| Formula | Space group | System | Functional | Result |
|---|---|---|---|---|
| orthorhombic SnSi$_2$CGe$_2$ | Imm2 | - | PBE | longest Sn–X distance (X = first-shell neighbor) 2.301 Å |
| Au4PbSnP4 | Amm2 | at 4 GPa | PBE | longest Sn–X distance (X = first-shell neighbor) 3.270 Å; volume strain ε$_V$ -4.396 % |
| orthorhombic ordered SnS$_{1.5}$Se$_{0.5}$ | Imm2 | -1.2% uniaxial strain along [100] | r2SCAN | longest Sn–X distance (X = first-shell neighbor) 2.700 Å; average strain perpendicular to the loading direction 0.268 % |
| eta-AuSn$_4$ | Ccce | +0.5% biaxial strain in the (001) plane | r2SCAN | longest Sn–X distance (X = first-shell neighbor) 3.077 Å; strain perpendicular to the (001) plane -0.428 % |
| beta-SnSe | - | +1.6% biaxial strain in the (010) plane | rev-vdW-DF2 | longest Sn–X distance (X = first-shell neighbor) 3.070 Å; strain perpendicular to the (010) plane -0.354 % |
| orthorhombic ordered Sn$_{0.25}$Si$_{0.25}$Ge$_{0.5}$ | Pmm2 | - | r2SCAN | longest Sn–X distance (X = first-shell neighbor) 2.610 Å |
| monoclinic SnSi$_5$Ge$_6$ | C2 | +3% uniaxial strain along [010] | PBEsol | longest Sn–X distance (X = first-shell neighbor) 2.613 Å; average strain perpendicular to the loading direction -0.803 % |
| TaSiCSn | Pmm2 | -1.6% biaxial strain in the (001) plane | PBEsol | longest Sn–X distance (X = first-shell neighbor) 2.160 Å; strain perpendicular to the (001) plane 0.808 % |
| monoclinic ordered Sn$_{0.5}$Si$_{0.5}$O$_2$ | P2$_1$/c | at 8 GPa | PBEsol | longest Sn–X distance (X = first-shell neighbor) 2.080 Å; volume strain ε$_V$ -3.344 % |
| orthorhombic SnSi$_{11}$ | C222 | - | r2SCAN | longest Sn–X distance (X = first-shell neighbor) 2.831 Å |
| beta-SnF$_2$ | P2$_1$2$_1$2$_1$ | -2% uniaxial strain along [100] | rev-vdW-DF2 | longest Sn–X distance (X = first-shell neighbor) 2.380 Å; average strain perpendicular to the loading direction 0.525 % |
| Pb2SnS2Te | Immm | - | PBEsol | longest Sn–X distance (X = first-shell neighbor) 3.024 Å |
| monoclinic Ag$_3$Cu$_3$Sn$_2$ | Pm | -0.75% biaxial strain in the (001) plane | PBEsol | longest Sn–X distance (X = first-shell neighbor) 3.348 Å; strain perpendicular to the (001) plane 1.252 % |
| Sn3Ge4Si3 | Cm | +2% biaxial strain in the (11-20) plane | r2SCAN | longest Sn–X distance (X = first-shell neighbor) 2.698 Å; strain perpendicular to the (11$\bar{2}$0) plane -1.039 % |
| orthorhombic Cu$_6$AlSn | Pmm2 | +1.5% uniaxial strain along [001] | PBEsol | longest Sn–X distance (X = first-shell neighbor) 2.715 Å; average strain perpendicular to the loading direction -0.471 % |
| monoclinic Sn$_3$GeSi$_2$N$_8$ | Pm | +2% biaxial strain in the (001) plane | PBEsol | longest Sn–X distance (X = first-shell neighbor) 2.094 Å; strain perpendicular to the (001) plane -1.771 % |